{"formula": "gallium nitride", "case": "N-Fe pair (N_i–Fe_Ga), μ_tot(q = +2) = 4 μB, μ_tot(q = +1) = 3 μB", "xc": "HISS", "remark": "may be a broken-symmetry spin state; such barriers missed their lab check, and real ones can be far lower", "classical capture barrier from the configuration-coordinate curves (hole capture at charge +1) [eV]": 0.08, "Marcus capture barrier (hole capture at charge +1) [eV]": 0.09}